Relaxed structures from a DFT study of the reaction NiCp(NO)* → Ni(Cp)* + NO* on Al/Ni-terminated NiAl(110) precovered with 2.1 CH3CH(CH2)CH3 per nm²

They can include metastable forms and reference structures, such as a clean host or a free molecule. Learned potentials proposed many of the starting structures, and made any amorphous part.

A slab (Al32C8H18Ni32), relaxed in rev-vdW-DF2 with the first 32 atoms held:
90
Lattice="9.9787 0 0 -3.3262 9.408 0 0 0 25" pbc="T T F"
Ni 0 0 6
Al 2.495 0 6
Ni 4.989 0 6
Al 7.484 0 6
Al -0.832 2.352 6
Ni 1.663 2.352 6
Al 4.158 2.352 6
Ni 6.652 2.352 6
Ni -1.663 4.704 6
Al 0.832 4.704 6
Ni 3.326 4.704 6
Al 5.821 4.704 6
Al -2.495 7.056 6
Ni 0 7.056 6
Al 2.495 7.056 6
Ni 4.989 7.056 6
Al 0.832 1.176 8.037
Ni 3.326 1.176 8.037
Al 5.821 1.176 8.037
Ni 8.316 1.176 8.037
Ni 0 3.528 8.037
Al 2.495 3.528 8.037
Ni 4.989 3.528 8.037
Al 7.484 3.528 8.037
Al -0.832 5.88 8.037
Ni 1.663 5.88 8.037
Al 4.158 5.88 8.037
Ni 6.653 5.88 8.037
Ni -1.663 8.232 8.037
Al 0.832 8.232 8.037
Ni 3.326 8.232 8.037
Al 5.821 8.232 8.037
Al 0.845 4.701 10.034
Ni 3.352 4.699 10.029
Ni 8.307 4.693 10.047
Ni 0.01 7.049 10.005
Ni 5.002 7.037 10.024
Al 2.49 7.059 10.037
Ni 1.672 9.4 10.003
Al 4.162 9.399 10.034
Ni 0.02 0.018 10.089
Al -0.823 2.344 10.058
Ni 1.651 2.322 10.091
Al 4.169 2.361 10.06
Ni 6.658 2.369 10.054
Al 5.832 4.699 10.061
Al 7.479 7.041 10.062
Al -0.831 9.406 10.082
Ni 3.365 1.208 11.958
Ni 8.293 1.165 11.956
Ni 0.002 3.547 11.951
Ni 4.972 3.545 12.039
Ni 1.644 5.889 11.965
Ni 6.638 5.886 12.044
Ni -1.679 8.182 11.966
Ni 3.313 8.248 11.962
Al 5.813 1.147 12.116
Al 2.484 3.557 12.122
Al -0.807 5.892 12.116
Al 4.084 5.936 12.074
Al 0.824 8.239 12.138
Al 5.795 8.222 12.12
Al 7.525 3.508 12.176
Al 0.805 1.18 12.437
C 6.339 4.299 13.773
H 5.26 3.973 13.862
H 6.274 5.396 13.99
C 1.309 0.937 14.414
H 2.307 1.409 14.505
H -1.855 9.269 14.619
H 8.532 0.521 14.691
H 7.63 2.742 14.66
H -1.114 4.908 14.855
C 7.082 3.645 14.99
H 0.001 2.521 15.081
C 0.341 1.534 15.448
C 9.095 0.639 15.633
H 5.354 2.459 15.608
C 8.095 4.618 15.589
H 7.593 5.537 15.935
C 6.055 3.195 16.033
H 6.078 9.039 15.963
H 8.405 1.043 16.391
H 5.469 4.056 16.395
H -1.368 4.163 16.448
H 1.909 2.439 16.675
C 1.051 1.758 16.789
H 6.552 2.731 16.899
H 1.429 0.803 17.191
H 0.368 2.192 17.538
